{"formula": "AgGeSiP3", "sg": "Cm", "case": "(010) surface, 3.8 Å film", "xc": "HSE06", "CBM depth below vacuum [eV]": 4.2}
{"formula": "LaScP", "sg": "I4/mmm", "case": "substitutional magnesium on the scandium site, 1 in 10", "xc": "HSE06", "D(E) averaged from about 0.4 eV below to about 0.4 eV above EF [states/eV per atom]": 0.784}
{"formula": "Ag3CuAl2", "sg": "P4mm", "case": "(110) face, 8.6 Å film", "xc": "PBEsol", "electron work function [eV]": 4.5}
{"formula": "BaMgS2", "sg": "Pnma", "case": "(001) face, 13.8 Å film", "xc": "PBEsol", "specific surface energy [J m-2]": 0.6}
{"formula": "InGaAlAs3", "sg": "C2", "case": "neutral Ga-on-As antisite (next to 2 Al, 1 Ga and 1 In), 36-atom cell, from the pure elements", "xc": "PBEsol", "defect formation enthalpy ΔHf [eV]": 2.3}
{"formula": "Ti2Nb2CN3", "sg": "P4/mmm", "case": "(110) face, 10.8 Å film", "xc": "SOGGA", "remark": "doubtful: it includes the strain energy of another functional's geometry", "specific surface energy [J m-2]": 1.6}
{"formula": "CdGeN2", "case": "(010)-oriented slab, about 14 Å thick (on the ordered crystal's own axes), with Hg for the outermost Cd", "xc": "PBEsol", "CBM depth below vacuum [eV]": 4.9}
{"formula": "VPt2Pd", "sg": "P4/mmm", "case": "neutral palladium monovacancy, 32-atom cell", "xc": "r²SCAN", "D(E) averaged from about 0.4 eV below to about 0.4 eV above EF [states/eV per atom]": 0.865, "spin polarization around the Fermi energy [%]": 58.34, "cell spin magnetic moment [μ_B]": 10.15, "maximum local spin moment [μ_B]": 1.843}
{"formula": "CaSn4O9", "sg": "C2", "xc": "PBEsol", "conduction-band effective mass [m_0]": 0.30}
{"formula": "Sr2Bi3", "sg": "Pnna", "case": "(001) face, 13.1 Å film", "xc": "r²SCAN", "nearest-neighbor distance averaged over all atoms [Å]": 3.205, "film thickness measured between the outermost atomic centers [Å]": 12.42, "separation of the closest pair of atoms [Å]": 2.945}
{"formula": "TaW2S4Se2", "sg": "Cm", "case": "atomically thin sheet, 2 layers", "xc": "HISS", "D(E) averaged from about 0.2 eV below to about 0.2 eV above EF [states/eV per atom]": 0.245}
{"formula": "Sr2HfTe4", "sg": "Pbam", "case": "(100) surface, 8.2 Å film", "xc": "LDA", "calculated bandgap energy [eV]": 0.9}
{"formula": "In5AlAs6", "sg": "Pm", "case": "neutral As interstitial, 24-atom cell, from the pure elements", "xc": "r²SCAN", "defect formation enthalpy ΔHf [eV]": 3.0}
{"formula": "Zr4CoNi3", "sg": "Pmm2", "case": "substitutional tungsten on the zirconium site (next to 4 Co and 3 Ni), 1 in 16", "xc": "HSE06", "D(E) averaged from about 0.4 eV below to about 0.4 eV above EF [states/eV per atom]": 0.499}
{"formula": "SrCaPd4Sn2", "sg": "P-6m2", "case": "substitutional antimony on the tin site, 1 in 8", "xc": "r²SCAN", "lattice parameter a [Å]": 4.591, "c lattice constant [Å]": 9.884, "average distance from the dopant site to its 6 nearest neighbors [Å]": 2.716, "relative change in mean atomic volume [%]": 0.858}
{"formula": "HfPdSi", "sg": "P31m", "xc": "r2SCAN+rVV10+SOC", "D(E) averaged from about 0.4 eV below to about 0.4 eV above EF [states/eV per atom]": 0.385}
{"formula": "ZrV4Ru5", "sg": "P4/mmm", "case": "(110) face, 8.4 Å film", "xc": "PBEsol", "specific surface energy [J m-2]": 2.7}
{"formula": "β-TeO3", "case": "substitutional gold on the tellurium site, 25% Au", "xc": "PBEsol", "cell spin magnetic moment [μ_B]": 1, "maximum local spin moment [μ_B]": 0.118}
{"formula": "Mg8Au3Sn2", "sg": "Cmmm", "case": "(010) face, 20.5 Å film", "xc": "r²SCAN", "specific surface energy [J m-2]": 0.9}
{"formula": "BaLaTi2N5", "sg": "P4/mmm", "xc": "r²SCAN", "lattice parameter a [Å]": 3.979, "c lattice constant [Å]": 8.122, "density [g/cm³]": 5.707, "nearest-neighbor distance averaged over all atoms [Å]": 2.147, "Ti–neighbour distance averaged over the 5 closest atoms [Å]": 2.019}
{"formula": "Tl2Te3", "sg": "C2/c", "case": "(010) surface, 9.7 Å film", "xc": "PBEsol", "CBM depth below vacuum [eV]": 4.1}
{"formula": "Ti5NbCo4", "sg": "P4/mmm", "case": "(110) surface, 8.3 Å film", "xc": "BEEF-vdW", "remark": "doubtful", "electron work function [eV]": 4.3}
{"formula": "NaTaOCl4", "sg": "C2/m", "xc": "MVS", "remark": "doubtful", "conduction-band effective mass [m_0]": 1.51}
{"formula": "Ba2Ag4Sn2SeS5Te2", "sg": "P1", "xc": "r²SCAN", "conduction-band effective mass [m_0]": 0.41}